DFT results

According to r2SCAN, tetragonal HfBa2O4 (#139) has a D_calc of 7.34 g/cc, an energy above the convex hull of competing phases of -10 meV per atom and an atomization energy per atom of 6.54 eV/atom.
According to r2SCAN+rVV10 with HSE06 band edges, Pm-3m HfIr3(100) on Fd-3m C(100) (remark: this method failed a lab check: a barrier's change between two metals on one substrate) has an electron Schottky barrier of 4.48 eV and a hole Schottky barrier of 0.825 eV.
According to r2SCAN+rVV10, cubic CdS(100) grown on orthorhombic BaB2Se6(001) has an ideal work of separation (W_sep) of 0.286 J m-2, a smallest cross-interface atomic separation of 2.84 Å and a dipole-induced potential shift at the interface of 0.439 eV.
According to r2SCAN+rVV10, I4/mcm Zr2Ni(101) on P-6m2 MoP(10-10), fit 3 has an ideal work of separation (W_sep) of 3.95 J m-2, a smallest cross-interface atomic separation of 2.19 Å and a work function of Zr2Ni minus that of MoP of -1.82 eV.
At the r2SCAN+rVV10 with HSE06 band edges level, cubic ScS(100)/α-Mg3Sb2(10-11) (remark: this method failed a lab check: a barrier's change between two metals on one substrate) shows an electron Schottky barrier of -0.168 eV and a hole Schottky barrier of 0.686 eV.
According to r2SCAN+rVV10 with HSE06 band edges, B2 PrMg(100)/orthorhombic SrZrO3(101), lattice match 2 (remark: this method failed a lab check: a barrier's change between two metals on one substrate; 4f levels left out) has an electron Schottky barrier of 0.332 eV and a hole Schottky barrier of 4.97 eV.
At the r2SCAN+rVV10 with HSE06 band edges level, hexagonal BN(0001)/chalcopyrite AgInTe2(001) shows a VBM of BN relative to AgInTe2 of -1.19 eV and a CBM of BN relative to AgInTe2 of 3.53 eV.
According to r2SCAN, Pt3Lu on a-Al2O3 (remark: a learned potential made the glass; this method failed a lab check: effective work function on HfO₂) has an effective metal work function of 4.64 eV.
At the r2SCAN+rVV10 level, cubic PbSe(110) grown on monoclinic TiS3(001) shows an ideal work of separation (W_sep) of 0.351 J m-2, a smallest cross-interface atomic separation of 3.36 Å and a dipole-induced potential shift at the interface of -0.426 eV.
At the r2SCAN+rVV10 level, TiSi2(111) [Fddd] grown on cubic LaTe(100) shows an ideal work of separation (W_sep) of 1.46 J m-2, a smallest cross-interface atomic separation of 2.95 Å and a work function of TiSi2 minus that of LaTe of 1.74 eV.
At the r2SCAN+rVV10 level, hexagonal Ta4AlC3(0001) grown on tetragonal SnO2(100) (remark: this method failed a lab check: work of separation) shows an ideal work of separation (W_sep) of 4.03 J m-2.
At the r2SCAN+rVV10 level, body-centered tetragonal In(101) grown on tetragonal SmSF(001) shows a smallest cross-interface atomic separation of 2.81 Å and a dipole-induced potential shift at the interface of -0.816 eV.